First-principles data

clean β-Ga$_{2}$O$_{3}$(010), ordered monolayer of the alcohol C10H5F17O (R-OH → RO* + H*, R = 1H,1H,2H,2H-perfluorodecyl, H* on a surface anion)
functional: optB88-vdW on rev-vdW-DF2 geometries
remark: this kind of calculation missed its lab check; at one density or more, includes a rearrangement of the surface
more stable of the coverages 1.46 and 2.91 by energy per molecule: 1.46 molecules/nm²

(111) face of bare gold, ordered monolayer of the carboxylic acid C7HF5O2 (R-COOH → RCOO* + ½ H2, R = pentafluorophenyl)
functional: BEEF-vdW on rev-vdW-DF2 geometries
remark: this kind of calculation missed its lab check; without the herringbone reconstruction
optimal packing density among 2.75, 3.43 and 3.92 (lowest energy per molecule): 3.92 molecules/nm²